Computed values

With r2SCAN+rVV10, we obtain for fluorinated monoclinic ZrO2(001) with 7.5 bridging F/nm², after adsorption of 3.7 HF/nm² (1.07 nm² cell) (remark: from a provisional projection) a ⟨ICOHP⟩ of intact O–Zr back bonds, before modification, surface O sites taking up 1 added H of -6.77 eV and a post-modification mean ICOHP of surviving back bonds to Zr at surface O bonded to 1 added H of -4.42 eV.